{"formula": "C8H12N2S4", "sg": "P21/c", "xc": "r2SCAN+SOC", "valence-band spin splitting [meV]": 0.00, "linear-in-k valence-band spin-splitting parameter [eV Å]": 0.00, "spin splitting ΔCB [meV]": 0.00, "conduction-band spin-splitting coefficient α [eV Å]": 0.00}
{"formula": "LiH2I", "sg": "Cmcm, #63", "xc": "r2SCAN+SOC", "valence-band spin splitting [meV]": 0.00, "linear-in-k valence-band spin-splitting parameter [eV Å]": 0.00, "spin splitting ΔCB [meV]": 0.00, "conduction-band spin-splitting coefficient α [eV Å]": 0.00}
{"formula": "Sr6Bi2AsP", "sg": "P2_1/c, #14", "xc": "r2SCAN+SOC", "valence-band spin splitting [meV]": 0.00, "linear-in-k valence-band spin-splitting parameter [eV Å]": 0.00, "spin splitting ΔCB [meV]": 0.00, "conduction-band spin-splitting coefficient α [eV Å]": 0.00}
{"formula": "Hf3Pt4Bi2Sb2", "sg": "I-42m, #121", "xc": "r2SCAN+SOC", "valence-band spin splitting [meV]": 6, "linear-in-k valence-band spin-splitting parameter [eV Å]": 0.32, "spin splitting ΔCB [meV]": 6, "conduction-band spin-splitting coefficient α [eV Å]": 0.29}
{"formula": "Rb3KAu2H6", "sg": "P-3m1", "xc": "r2SCAN+SOC", "valence-band spin splitting [meV]": 0.00, "linear-in-k valence-band spin-splitting parameter [eV Å]": 0.00, "spin splitting ΔCB [meV]": 0.00, "conduction-band spin-splitting coefficient α [eV Å]": 0.00}
{"formula": "RbZnSb", "sg": "P-6m2, #187", "xc": "r2SCAN+SOC", "valence-band spin splitting [meV]": 0.00, "spin splitting ΔCB [meV]": 0.00}
{"formula": "strontium hexafluorogermanate (SrGeF6)", "sg": "R-3m, #166", "xc": "r2SCAN+SOC", "valence-band spin splitting [meV]": 0.00, "linear-in-k valence-band spin-splitting parameter [eV Å]": 0.00, "spin splitting ΔCB [meV]": 0.00, "conduction-band spin-splitting coefficient α [eV Å]": 0.00}
{"formula": "C5H9N2O8Y", "sg": "C222_1, #20", "xc": "r2SCAN+SOC", "valence-band spin splitting [meV]": 6, "spin splitting ΔCB [meV]": 0.00}
{"formula": "Rb3NbF8", "sg": "P6_3mc, #186", "xc": "r2SCAN+SOC", "valence-band spin splitting [meV]": 0.00, "spin splitting ΔCB [meV]": 0.00}
{"formula": "C10H11N3O2", "sg": "P-1, #2", "xc": "r2SCAN+SOC", "valence-band spin splitting [meV]": 0.00, "linear-in-k valence-band spin-splitting parameter [eV Å]": 0.00, "spin splitting ΔCB [meV]": 0.00, "conduction-band spin-splitting coefficient α [eV Å]": 0.00}
{"formula": "Sr2Ca(AsO4)2", "sg": "R-3m", "xc": "r2SCAN+SOC", "valence-band spin splitting [meV]": 0.00, "linear-in-k valence-band spin-splitting parameter [eV Å]": 0.00, "spin splitting ΔCB [meV]": 0.00, "conduction-band spin-splitting coefficient α [eV Å]": 0.00}
{"formula": "K2CrO3(SO4)", "sg": "P2_1/c, #14", "xc": "r2SCAN+SOC", "valence-band spin splitting [meV]": 0.00, "linear-in-k valence-band spin-splitting parameter [eV Å]": 0.00, "spin splitting ΔCB [meV]": 0.00, "conduction-band spin-splitting coefficient α [eV Å]": 0.00}
{"formula": "FrNa2NbSe4", "sg": "I-42m, #121", "xc": "r2SCAN+SOC", "valence-band spin splitting [meV]": 6, "spin splitting ΔCB [meV]": 0.00}
{"formula": "SrCaMgBr6", "sg": "P-31c, #163", "xc": "r2SCAN+SOC", "valence-band spin splitting [meV]": 0.00, "linear-in-k valence-band spin-splitting parameter [eV Å]": 0.00, "spin splitting ΔCB [meV]": 0.00, "conduction-band spin-splitting coefficient α [eV Å]": 0.00}
{"formula": "K2Zr(AsO4)2", "sg": "P-3, #147", "xc": "r2SCAN+SOC", "valence-band spin splitting [meV]": 0.00, "linear-in-k valence-band spin-splitting parameter [eV Å]": 0.00, "spin splitting ΔCB [meV]": 0.00, "conduction-band spin-splitting coefficient α [eV Å]": 0.00}
{"formula": "ThO2", "sg": "Fm-3m", "xc": "r2SCAN+SOC", "valence-band spin splitting [meV]": 0.00, "linear-in-k valence-band spin-splitting parameter [eV Å]": 0.00, "spin splitting ΔCB [meV]": 0.00, "conduction-band spin-splitting coefficient α [eV Å]": 0.00}
{"formula": "RbTlB2Cl8", "sg": "P-3", "xc": "r2SCAN+SOC", "valence-band spin splitting [meV]": 0.00, "linear-in-k valence-band spin-splitting parameter [eV Å]": 0.00, "spin splitting ΔCB [meV]": 0.00, "conduction-band spin-splitting coefficient α [eV Å]": 0.00}
{"formula": "C7H15NO4", "sg": "P21", "xc": "r2SCAN+SOC", "valence-band spin splitting [meV]": 1, "spin splitting ΔCB [meV]": 0.00}
{"formula": "YAuO2", "sg": "P6_3/mmc, #194", "xc": "r2SCAN+SOC", "valence-band spin splitting [meV]": 0.00, "linear-in-k valence-band spin-splitting parameter [eV Å]": 0.00, "spin splitting ΔCB [meV]": 0.00, "conduction-band spin-splitting coefficient α [eV Å]": 0.00}
{"formula": "C6H11Cl3O2", "sg": "P21", "xc": "r2SCAN+SOC", "valence-band spin splitting [meV]": 1, "spin splitting ΔCB [meV]": 2}
{"formula": "sodium tetrabromogallate (NaGaBr4)", "sg": "Pnma, #62", "xc": "r2SCAN+SOC", "valence-band spin splitting [meV]": 0.00, "linear-in-k valence-band spin-splitting parameter [eV Å]": 0.00, "spin splitting ΔCB [meV]": 0.00, "conduction-band spin-splitting coefficient α [eV Å]": 0.00}
{"formula": "Li3LuI6", "sg": "C2, #5", "xc": "r2SCAN+SOC", "valence-band spin splitting [meV]": 0.00, "spin splitting ΔCB [meV]": 3, "conduction-band spin-splitting coefficient α [eV Å]": 0.07}
{"formula": "C14H16N2S4", "sg": "C2/c, #15", "xc": "r2SCAN+SOC", "valence-band spin splitting [meV]": 0.00, "linear-in-k valence-band spin-splitting parameter [eV Å]": 0.00, "spin splitting ΔCB [meV]": 0.00, "conduction-band spin-splitting coefficient α [eV Å]": 0.00}
{"formula": "Cs5PaS5", "sg": "C2, #5", "xc": "r2SCAN+SOC", "valence-band spin splitting [meV]": 4, "spin splitting ΔCB [meV]": 11}
{"formula": "Rb2UO2F4", "sg": "C2/m", "xc": "r2SCAN+SOC", "valence-band spin splitting [meV]": 0.00, "linear-in-k valence-band spin-splitting parameter [eV Å]": 0.00, "spin splitting ΔCB [meV]": 0.00, "conduction-band spin-splitting coefficient α [eV Å]": 0.00}
{"formula": "Tl2Pb3Br8", "sg": "C2/m, #12", "xc": "r2SCAN+SOC", "valence-band spin splitting [meV]": 0.00, "linear-in-k valence-band spin-splitting parameter [eV Å]": 0.00, "spin splitting ΔCB [meV]": 0.00, "conduction-band spin-splitting coefficient α [eV Å]": 0.00}
{"formula": "Rb2MgHF3", "sg": "Immm, #71", "xc": "r2SCAN+SOC", "valence-band spin splitting [meV]": 0.00, "linear-in-k valence-band spin-splitting parameter [eV Å]": 0.00, "spin splitting ΔCB [meV]": 0.00, "conduction-band spin-splitting coefficient α [eV Å]": 0.00}
{"formula": "sodium cyanide phase III", "xc": "r2SCAN+SOC", "valence-band spin splitting [meV]": 0.00, "linear-in-k valence-band spin-splitting parameter [eV Å]": 0.00, "spin splitting ΔCB [meV]": 0.00, "conduction-band spin-splitting coefficient α [eV Å]": 0.00}
{"formula": "Ag3CuS2", "sg": "R-3m", "xc": "r2SCAN+SOC", "valence-band spin splitting [meV]": 0.00, "linear-in-k valence-band spin-splitting parameter [eV Å]": 0.00, "spin splitting ΔCB [meV]": 0.00, "conduction-band spin-splitting coefficient α [eV Å]": 0.00}
{"formula": "strontium pyrotantalate (Sr2Ta2O7)", "sg": "C2/m, #12", "xc": "r2SCAN+SOC", "valence-band spin splitting [meV]": 0.00, "linear-in-k valence-band spin-splitting parameter [eV Å]": 0.00, "spin splitting ΔCB [meV]": 0.00, "conduction-band spin-splitting coefficient α [eV Å]": 0.00}
{"formula": "C11H11NO4", "sg": "P2_1, #4", "xc": "r2SCAN+SOC", "valence-band spin splitting [meV]": 0.00, "spin splitting ΔCB [meV]": 0.00}
{"formula": "Na8Sb2Po", "sg": "Immm, #71", "xc": "r2SCAN+SOC", "valence-band spin splitting [meV]": 0.00, "linear-in-k valence-band spin-splitting parameter [eV Å]": 0.00, "spin splitting ΔCB [meV]": 0.00, "conduction-band spin-splitting coefficient α [eV Å]": 0.00}